DFT results

compound & space group & system & theory & electronic density of states near the Fermi level (within about 0.4 eV) [states/eV per atom] \\
\hline
tetragonal intermetallic LaPd$_{4}$In$_{2}$ & I4/mmm & - & M06-SX & 0.304 \\
Zr2TiMoC4 & R3m & B substituting for C (next to 3 Mo and 3 Zr), 1 in 16 & HSE12s & 0.180 \\